compound, space group, case, functional, remark, result, measured
aluminium monotelluride (AlTe), No. 225, +1.5% uniaxial strain parallel to [001], DFT-LDA, -, atomic volume 23.9 Å^3/atom, -
NbV5Sn2, No. 115, -, r2SCAN meta-GGA, -, formation enthalpy -0.10 eV/atom, -
ordered Hf0.5Zr0.5PtGa2, No. 38, under 8 GPa, r²SCAN-L, -, density of states within about 0.2 eV of the Fermi energy 0.354 states/eV per atom, -
1T-titanium(IV) telluride, No. 164, "+1.5% strain along [1-100], no Poisson relaxation", HSE06+D3(BJ), -, lowest q = 0 optical phonon frequency ν_opt (minus sign if imaginary) 112.0 1/cm, -
CrB-type nickel monoboride, -, -, r2SCAN meta-GGA, -, density of states within about 0.2 eV of the Fermi energy 0.270 states/eV per atom; mean Fermi velocity ⟨vF⟩ 4.831 10⁵ m/s; modulus of rigidity (Hill average) 121.8 GPa; E_VRH 318.6 GPa; ν_VRH 0.308; longitudinal sound speed in the polycrystalline material 7.749 km s⁻¹, -
ZnN2F2, No. 12, under 2 GPa, HSE06+D3(BJ), without LO-TO splitting, highest phonon wavenumber at q = 0 (without LO–TO splitting) 2490 1/cm, -
elemental silicon (Si), No. 12, -, r2SCAN meta-GGA, without LO-TO splitting, highest phonon wavenumber at q = 0 (without LO–TO splitting) 543 1/cm, Si (Fd-3m): highest zone-centre phonon 520 cm⁻¹ (Raman scattering)
Cu2SnSTeSe, No. 4, -, DFT-LDA, -, atomic volume 22.8 Å^3/atom, -
In2Ga2Al3As7, No. 160, -, DFT (PBEsol), -, elastic-constant Debye temperature TD 313.0 K, -
Cu2CdSiTe2S2, No. 42, -, DFT (PBEsol), -, effective mass of electrons 0.14 m0, -
Ba2AuSi, No. 160, -, r2SCAN meta-GGA, -, "density of states within about 0.2 eV of the Fermi energy 0.646 states/eV per atom; mean Fermi velocity ⟨vF⟩ 3.324 10⁵ m/s; ħω_p (directional average) 2.424 eV; ħω_p,ab 2.822 eV; free-carrier plasma energy in the c direction 1.305 eV; bulk resistivity × MFP, c direction 95.40 10⁻¹⁶ Ω m²", -
ZnGe, P-1, on the lattice of AlGe, r2SCAN meta-GGA, -, density of states within about 0.2 eV of the Fermi energy 0.473 states/eV per atom; mean Fermi velocity ⟨vF⟩ 7.121 10⁵ m/s; ħω_p (directional average) 6.141 eV; mean ρ0 × λ over crystal directions 11.22 10⁻¹⁶ Ω m², -
HfTi4VN6, No. 123, -, r²SCAN+SOC, doubtful: it includes the strain energy of another functional's geometry, formation enthalpy -1.78 eV/atom, -
Ac4N2SeO2, No. 12, -, HSE06 hybrid DFT, -, effective mass of electrons 0.47 m0, -
Ca4PSbBr2, No. 10, -, DFT (PBEsol), doubtful, static εr 17.4, -
Na4AuI2Cl, No. 10, -, HISS, -, computed lowest direct band-gap energy E_dir 3.024 eV, -
GaAg3, No. 221, -, HSE06 hybrid DFT, doubtful, mean Fermi velocity ⟨vF⟩ 12.86 10⁵ m/s, -
In2GaAsBi2, I-4m2, on the lattice of In2GaAsSb2, optB86b-vdW, -, density of states within about 0.2 eV of the Fermi energy 0.075 states/eV per atom, -
BeZnTe2, No. 160, -1.2% equibiaxial strain in (0001), r2SCAN meta-GGA, -, strain-induced change in total energy 2.814 meV atom⁻¹; mean in-plane stress σ∥ (positive = tensile) -1.493 GPa, -
RbCd2BO3BrCl, R3, -, optB86b-vdW, -, atomic volume 26.1 Å^3/atom, -
L21 MnNi2Al, -, -, DFT-LDA, -, density of states within about 0.2 eV of the Fermi energy 0.691 states/eV per atom; mean Fermi velocity ⟨vF⟩ 4.211 10⁵ m/s; spin polarization ratio near the Fermi energy -32.11 %; maximum site-projected spin moment 3.146 Bohr magnetons, -
CaPdF6, No. 225, with the lattice vectors of SrPdF6, DFT (PBEsol), -, static εr 7.9, -
ordered In0.75Ga0.25As, No. 38, -, DFT (PBEsol), -, atomic volume 28.3 Å^3/atom, -
ScTlSnBr6, No. 149, -, SevenNet-l3i5 (machine-learned potential), -, modulus of rigidity (Hill average) 3.15 GPa; E_VRH 8.63 GPa; elastic stiffness constant C11 21.52 GPa; elastic stiffness constant C12 16.12 GPa; elastic stiffness constant C13 8.41 GPa; elastic stiffness constant C33 9.19 GPa, -